DFT results

Compound & Symmetry & Functional & Remark & Formation energy per atom [eV atom⁻¹] \\
\hline
MnFeCo$_{20}$Cu$_{2}$ & Amm2 & DFT (PBEsol) & doubtful & 0.05 \\